an antipolar Pbca Hf₀.₅Zr₀.₅O₂ (010) slab in vacuum (6 cation layers) (indexed on a 10.0 × 5.2 × 5.1 Å cell, Hf and Zr in alternate planes, with 2 H2O taken up on each face per 51 Å² cell) was studied in LDA on r2SCAN+rVV10 geometries (remark: the same calculation in r2SCAN+rVV10 missed its lab check), where its surface energy per unit area (mean of both faces, relative to the crystal and free H2O at 0 K) equals 0.33 J m⁻² and its adsorption energy per H₂O relative to the bare film (negative if favorable) equals -2.535 eV.